Calculated properties

PET-OMAD-S (machine-learned potential) run on MgPd₂ in Pnma, (100) surface plane, t_film = 10.9 Å finished: surface formation energy = 1.53 J m⁻²
PBEsol run on YNiSn in P-62m, (10-10) surface, 18.7 Å film finished: surface formation energy = 1.55 J m⁻²
optB86b-vdW run on PuSb in Fm3̄m, (001) surface plane, t_film = 12.3 Å (remark: doubtful: it includes the strain energy of another functional's geometry) finished: surface formation energy = 0.87 J m⁻²
HSE06 run on CsBeCl₃ in C2/m, (110) surface plane, t_film = 7.0 Å finished: surface formation energy = 0.10 J m⁻²
r2SCAN run on U2W in I4/mmm, (100) surface, 6.8 Å film finished: surface formation energy = 2.20 J m⁻²
r2SCAN run on InSnBr₃ in R3c, (112̄0) surface plane, t_film = 4.0 Å (remark: doubtful: it includes the strain energy of another functional's geometry) finished: surface formation energy = 0.09 J m⁻²
HSE06 run on CdS in R3m, (112̄0) surface plane, t_film = 8.2 Å finished: surface formation energy = 0.37 J m⁻²
PBEsol run on BaMn2Bi2 in I4/mmm, (101) surface, 12.9 Å film (remark: not the ground state) finished: surface formation energy = 0.49 J m⁻²
PBEsol run on FeRhCo₂ in I4̄m2, (100) surface plane, t_film = 7.2 Å finished: surface formation energy = 2.72 J m⁻²
HISS run on W₇Cr₆ in R3̄m, (101̄1) surface plane, t_film = 8.2 Å (remark: doubtful: it includes the strain energy of another functional's geometry) finished: surface formation energy = 3.59 J m⁻²
r2SCAN+SOC run on TaSn in P213, (001) surface, 8.1 Å film finished: surface formation energy = 1.44 J m⁻²
r2SCAN run on 9R Cu, (101̄1) surface plane, t_film = 10.8 Å finished: surface formation energy = 1.62 J m⁻²; vs expt.: Cu (Fm-3m): mean surface energy 1.78 J/m²